Simulation summary

| compound | space group | system | method | remark | formation energy E_f [eV] |
|---|---|---|---|---|---|
| PbGe3Te4 | Cm, #8 | neutral antisite Ge on the Te sublattice (Ge_Te) (site 3 of 3), relative to the pure elements, supercell of 24 atoms | PBEsol | - | 1.57 |
| Ga3Al3As5Sb | P1, #1 | neutral As vacancy (V_As) (site 2 of 5), relative to the pure elements, supercell of 24 atoms | MACE-MPA-0 (machine-learned potential) | - | 3.05 |
| HfTiO4 (hafnium titanate) | P21212, #18 | neutral O vacancy (V_O) (next to 2 Hf and 1 Ti), relative to the pure elements, supercell of 24 atoms | MACE-MPA-0 (machine-learned potential) | - | 5.61 |
| NbWSe4 | P-6m2, #187 | neutral H interstitial (H_i), relative to the pure elements, supercell of 24 atoms | rVV10 | - | -0.63 |
| Ga4P2AsSb | R3m, #160 | neutral antisite P on the As sublattice (P_As), relative to the pure elements, supercell of 32 atoms | LDA | doubtful: it includes the strain energy of another functional's geometry | 0.02 |
| CuAl5S8 | F-43m | neutral Al vacancy (6-fold site), 28-atom cell, from the pure elements | PET-OMat-S (machine-learned potential) | - | 4.93 |
| Si3GeSn2 | P3m1, #156 | neutral interstitial Ge (Ge_i), relative to the pure elements, supercell of 24 atoms | LDA | doubtful: it includes the strain energy of another functional's geometry | 2.88 |
| HfSSe | P3m1, #156 | neutral Cu interstitial (Cu_i), relative to the pure elements, supercell of 36 atoms | MACE-MPA-0+D3(BJ) (machine-learned potential) | - | 0.20 |